Computed values

At the LAK on r2SCAN geometries level, an In atom (bonded to 6 O; 2.03 Å from the defect) at an O vacancy (charge +2; the missing O was bonded to 3 In; nearest metals In at 2.0 Å, In at 2.1 Å, In at 2.2 Å, In at 3.4 Å and In at 3.6 Å) in In<sub>2</sub>O<sub>3</sub> in the amorphous state (remark: such values missed their lab check, which had only other elements; a learned potential made the glass) shows a quadrupole coupling constant C_Q of ¹¹⁵In of 141 MHz.

At the LAK on r2SCAN geometries level, an In atom (bonded to 5 O; 3.70 Å from the defect) at an O vacancy (charge +2; the missing O was bonded to 3 In; nearest metals In at 1.9 Å, In at 2.0 Å, In at 2.2 Å, In at 3.7 Å and In at 3.9 Å) in amorphous In-Zn-O with In:Zn = 5:1 (remark: such values missed their lab check, which had only other elements; a learned potential made the glass) shows a quadrupole coupling constant C_Q of ¹¹⁵In of -161 MHz.

At the HSE06 on r2SCAN geometries level, an In atom (bonded to 5 O; to 6 O without the defect; 2.70 Å from the defect) at an O vacancy holding one H (charge -1; as H on metal; the missing O was bonded to 4 In; nearest metals In at 1.9 Å, In at 2.1 Å, In at 2.4 Å, In at 2.9 Å and Ga at 3.5 Å) in amorphous InGaZnO_x (In/Ga/Zn molar ratio 3/2/1) (remark: such values missed their lab check, which had only other elements; a learned potential made the glass; it may ionize in a larger cell; metals trap two of the electrons, and in HSE06 such forms are almost never as stable as charge +1) shows a quadrupole coupling constant C_Q of ¹¹⁵In of 451 MHz.

According to r2SCAN, an In atom (bonded to 5 O; to 6 O without the defect; 2.81 Å from the defect) at an O vacancy holding one H (charge +1; as H on metal; the missing O was bonded to 3 In and 1 Zn; nearest metals Zn at 2.0 Å, In at 2.1 Å, In at 2.2 Å, In at 2.8 Å and In at 3.5 Å) in amorphous In-Zn-O with In:Zn = 2:1 (remark: such values missed their lab check, which had only other elements; a learned potential made the glass; the sign means little, as η is near 1) has a quadrupole coupling constant C_Q of ¹¹⁵In of 280 MHz and an asymmetry η<sub>Q</sub> of the quadrupole coupling tensor of 0.92.